Simulation summary

tetragonal Ti6Fe4ZnIn in I4/mmm, No. 139 was studied in N12, where its energy of formation equals -0.34 eV/atom.
triclinic Sn3PbGe4Si4 in P1, No. 1 was studied in vdW-DF2 (remark: doubtful: it includes the strain energy of another functional's geometry), where its energy of formation equals 0.20 eV/atom.
trigonal SrNiSO6 in P312, No. 149 was studied in r2SCAN+rVV10, where its energy of formation equals -1.65 eV/atom.
Within MACE-MPA-0 (machine-learned potential), orthorhombic NaBiHf2O6 in Imm2, No. 44 is found to have an energy of formation of -2.83 eV/atom.
monoclinic Fr2Cs3NaH6 in Cm, No. 8 was studied in PET-MAD-S 1.6+D3(BJ) (machine-learned potential), where its energy of formation equals -0.19 eV/atom.
orthorhombic ZnHfO3 in Amm2, No. 38 was studied in DFT (PBEsol), where its energy of formation equals -2.34 eV/atom.
Within r2SCAN meta-GGA, tetragonal HfTaIn4 in P4/mmm, No. 123 is found to have an energy of formation of -0.08 eV/atom.
orthorhombic LiFeF4 in Cmmm, No. 65 was studied in r2SCAN meta-GGA, where its energy of formation equals -2.79 eV/atom.